Calculated properties

r2SCAN meta-GGA run on Ti2Nb2MoNi (P4mm, tetragonal) finished: volume = 16 Å3/atom
sX-LDA run on Ca2MgO3 (P-3m1), (11-20) surface, 6.5 Å film finished: computed energy band gap = 3.4 eV
r2SCAN meta-GGA run on Cd3ZnSe3Te (Pm, monoclinic), Au replacing Zn, 1-in-4 replacement finished: substitution energy = 2.3 eV
DFT (PBEsol) run on TiNbNi2Si4 (P4mm), As substituting for Si (site 2 of 3), 1 in 16 (remark: doubtful) finished: total spin moment m_s of the cell = 0.828 Bohr magnetons
r2SCAN meta-GGA run on AuSn2Bi (R-3m, rhombohedral) finished: density of states N(E) averaged over approximately E_F ± 0.2 eV = 0.491 states/eV per atom, mean Fermi speed = 9.367 10⁵ m/s
HSE12s+SOC run on TaWGe2Si2 (P4/mmm), (110) surface, 9.3 Å film finished: density of states N(E) averaged over approximately E_F ± 0.2 eV = 0.494 states/eV per atom
PET-MAD-S 1.6 (machine-learned potential) run on Ag4C4N4Te3S (Pm, monoclinic) finished: volume = 24 Å3/atom
revM11 run on Mg2V2O7 (P-1, triclinic) finished: computed largest eigenvalue gap in the neighborhood of the Fermi level = 10.02 eV, computed energy gap between occupied and unoccupied states = 10.02 eV